{"formula": "Er₄Rh₇Ge₆", "sg": "Im-3m", "xc": "DFT (r2SCAN)", "interband imaginary permittivity ε″ at 0.5 eV": 53, "interband imaginary permittivity ε″ at 0.75 eV": 29, "interband imaginary permittivity ε″ at 1 eV": 16, "interband imaginary permittivity ε″ at 1.25 eV": 15, "interband imaginary permittivity ε″ at 1.5 eV": 20, "interband imaginary permittivity ε″ at 2 eV": 29}
{"formula": "Heusler LiNi₂Sn", "xc": "DFT (r2SCAN)", "interband imaginary permittivity ε″ at 3 eV": 9.2, "interband imaginary permittivity ε″ at 5 eV": 5.4}
{"formula": "CaIrGe", "sg": "P4/nmm", "xc": "DFT (r2SCAN)", "interband imaginary permittivity ε″ at 3 eV": 7.8, "interband imaginary permittivity ε″ at 5 eV": 7.1}
{"formula": "SrLa2MgN", "sg": "P4/mmm", "xc": "r2SCAN+rVV10", "interband imaginary permittivity ε″ at 3 eV": 6.2, "interband imaginary permittivity ε″ at 5 eV": 4.4}
{"formula": "Ta₄Nb₅Au", "sg": "P4/mmm", "xc": "DFT (r2SCAN)", "interband imaginary permittivity ε″ at 3 eV": 16, "interband imaginary permittivity ε″ at 5 eV": 16}
{"formula": "TbGa₂", "sg": "P6/mmm", "xc": "DFT (r2SCAN)", "interband imaginary permittivity ε″ at 0.5 eV": 9.2, "interband imaginary permittivity ε″ at 0.75 eV": 8.1, "interband imaginary permittivity ε″ at 1 eV": 7.3, "interband imaginary permittivity ε″ at 1.25 eV": 11, "interband imaginary permittivity ε″ at 1.5 eV": 17, "interband imaginary permittivity ε″ at 2 eV": 11}
{"formula": "ScBeB₄", "sg": "Pbam", "xc": "DFT (r2SCAN)", "interband imaginary permittivity ε″ at 0.5 eV": 38, "interband imaginary permittivity ε″ at 0.75 eV": 35, "interband imaginary permittivity ε″ at 1 eV": 26, "interband imaginary permittivity ε″ at 1.25 eV": 16, "interband imaginary permittivity ε″ at 1.5 eV": 12, "interband imaginary permittivity ε″ at 2 eV": 9.1}
{"formula": "Hg₄Te₃S", "sg": "P-4m2", "xc": "r2SCAN+rVV10", "interband imaginary permittivity ε″ at 3 eV": 8.1, "interband imaginary permittivity ε″ at 5 eV": 8.1}
{"formula": "CaCuSb₂", "sg": "P4/nmm", "xc": "DFT (r2SCAN)", "interband imaginary permittivity ε″ at 0.5 eV": 58, "interband imaginary permittivity ε″ at 0.75 eV": 41, "interband imaginary permittivity ε″ at 1 eV": 19, "interband imaginary permittivity ε″ at 1.25 eV": 9.4, "interband imaginary permittivity ε″ at 1.5 eV": 5.4, "interband imaginary permittivity ε″ at 2 eV": 5.3}
{"formula": "Ti2Ni3Si4", "sg": "Cmce", "xc": "DFT (r2SCAN)", "interband imaginary permittivity ε″ at 0.5 eV": 50, "interband imaginary permittivity ε″ at 0.75 eV": 38, "interband imaginary permittivity ε″ at 1 eV": 32, "interband imaginary permittivity ε″ at 1.25 eV": 30, "interband imaginary permittivity ε″ at 1.5 eV": 24, "interband imaginary permittivity ε″ at 2 eV": 20}
{"formula": "TiZnGa₂", "sg": "P4/mmm", "xc": "DFT (r2SCAN)", "interband imaginary permittivity ε″ at 3 eV": 15, "interband imaginary permittivity ε″ at 5 eV": 16}
{"formula": "Zr₅Si₂Bi₂", "sg": "Cmce", "xc": "DFT (r2SCAN)", "interband imaginary permittivity ε″ at 3 eV": 14, "interband imaginary permittivity ε″ at 5 eV": 12}
{"formula": "Cu₃S₂", "sg": "Cm", "xc": "DFT (r2SCAN)", "interband imaginary permittivity ε″ at 3 eV": 1.7, "interband imaginary permittivity ε″ at 5 eV": 8.0}
{"formula": "Sr₂AgZn₄Si₃", "sg": "P-4m2", "xc": "DFT (r2SCAN)", "interband imaginary permittivity ε″ at 0.5 eV": 22, "interband imaginary permittivity ε″ at 0.75 eV": 13, "interband imaginary permittivity ε″ at 1 eV": 16, "interband imaginary permittivity ε″ at 1.25 eV": 16, "interband imaginary permittivity ε″ at 1.5 eV": 14, "interband imaginary permittivity ε″ at 2 eV": 16}
{"formula": "YRuIn", "sg": "P-62m", "xc": "DFT (r2SCAN)", "interband imaginary permittivity ε″ at 0.5 eV": 89, "interband imaginary permittivity ε″ at 0.75 eV": 64, "interband imaginary permittivity ε″ at 1 eV": 56, "interband imaginary permittivity ε″ at 1.25 eV": 42, "interband imaginary permittivity ε″ at 1.5 eV": 29, "interband imaginary permittivity ε″ at 2 eV": 21}
{"formula": "Pd₁₃Tl₉", "sg": "P-3m1", "xc": "DFT (r2SCAN)", "interband imaginary permittivity ε″ at 0.5 eV": 116, "interband imaginary permittivity ε″ at 0.75 eV": 69, "interband imaginary permittivity ε″ at 1 eV": 43, "interband imaginary permittivity ε″ at 1.25 eV": 28, "interband imaginary permittivity ε″ at 1.5 eV": 22, "interband imaginary permittivity ε″ at 2 eV": 16}
{"formula": "ZnGa₅Al₆", "sg": "C2/m", "xc": "DFT (r2SCAN)", "interband imaginary permittivity ε″ at 3 eV": 5.2, "interband imaginary permittivity ε″ at 5 eV": 1.0}
{"formula": "Rh3IrB3", "sg": "R-3", "xc": "DFT (r2SCAN)", "interband imaginary permittivity ε″ at 0.5 eV": 81, "interband imaginary permittivity ε″ at 0.75 eV": 54, "interband imaginary permittivity ε″ at 1 eV": 35, "interband imaginary permittivity ε″ at 1.25 eV": 25, "interband imaginary permittivity ε″ at 1.5 eV": 22, "interband imaginary permittivity ε″ at 2 eV": 15}
{"formula": "HoAlGe", "sg": "Cmcm", "xc": "DFT (r2SCAN)", "interband imaginary permittivity ε″ at 0.5 eV": 21, "interband imaginary permittivity ε″ at 0.75 eV": 21, "interband imaginary permittivity ε″ at 1 eV": 29, "interband imaginary permittivity ε″ at 1.25 eV": 25, "interband imaginary permittivity ε″ at 1.5 eV": 21, "interband imaginary permittivity ε″ at 2 eV": 23}
{"formula": "Ti₅Si", "sg": "P-62m", "xc": "DFT (r2SCAN)", "interband imaginary permittivity ε″ at 0.5 eV": 36, "interband imaginary permittivity ε″ at 0.75 eV": 58, "interband imaginary permittivity ε″ at 1 eV": 53, "interband imaginary permittivity ε″ at 1.25 eV": 30, "interband imaginary permittivity ε″ at 1.5 eV": 33, "interband imaginary permittivity ε″ at 2 eV": 24}
{"formula": "Au4GaSn", "sg": "C2/m", "xc": "DFT (r2SCAN)", "interband imaginary permittivity ε″ at 0.5 eV": 92, "interband imaginary permittivity ε″ at 0.75 eV": 57, "interband imaginary permittivity ε″ at 1 eV": 32, "interband imaginary permittivity ε″ at 1.25 eV": 28, "interband imaginary permittivity ε″ at 1.5 eV": 27, "interband imaginary permittivity ε″ at 2 eV": 17}
{"formula": "Zr2Ni3Al5", "sg": "Cmc21", "xc": "DFT (r2SCAN)", "interband imaginary permittivity ε″ at 0.5 eV": 64, "interband imaginary permittivity ε″ at 0.75 eV": 36, "interband imaginary permittivity ε″ at 1 eV": 27, "interband imaginary permittivity ε″ at 1.25 eV": 28, "interband imaginary permittivity ε″ at 1.5 eV": 26, "interband imaginary permittivity ε″ at 2 eV": 21}
{"formula": "Sc₂Au₃Zn", "sg": "P-3m1", "xc": "DFT (r2SCAN)", "interband imaginary permittivity ε″ at 0.5 eV": 170, "interband imaginary permittivity ε″ at 0.75 eV": 56, "interband imaginary permittivity ε″ at 1 eV": 28, "interband imaginary permittivity ε″ at 1.25 eV": 17, "interband imaginary permittivity ε″ at 1.5 eV": 12, "interband imaginary permittivity ε″ at 2 eV": 8.6}
{"formula": "BaLa₃Se₄", "sg": "Cmmm", "xc": "r2SCAN+rVV10", "interband imaginary permittivity ε″ at 0.5 eV": 10, "interband imaginary permittivity ε″ at 0.75 eV": 2.6, "interband imaginary permittivity ε″ at 1 eV": 1.5, "interband imaginary permittivity ε″ at 1.25 eV": 1.3, "interband imaginary permittivity ε″ at 1.5 eV": 1.9, "interband imaginary permittivity ε″ at 2 eV": 3.1}